Computed values

BaMgMnN2 (P4/nmm, no. 129) / HSE06 hybrid DFT / calculated band gap: 0.47 eV
CoNi8Si2 (Immm, no. 71) / r2SCAN meta-GGA / calculated band gap: 0.00 eV
ZnMoN2 (P63mc) / HSE06 hybrid DFT / calculated band gap: 0.55 eV
Li2Mg2Rh2B (I4/mmm, no. 139) / r2SCAN meta-GGA / calculated band gap: 0.00 eV
LiAg2F6 (P321) / HSE06 hybrid DFT / calculated band gap: 1.36 eV
pyrochlore Y2Ti2O7 (Fd-3m) / r2SCAN meta-GGA / calculated band gap: 3.28 eV
Al3SbAs2 (Imm2, no. 44) / HSE06 hybrid DFT / calculated band gap: 1.62 eV
Ba3NiO5 (I4/mcm, no. 140) / r2SCAN meta-GGA / calculated band gap: 0.00 eV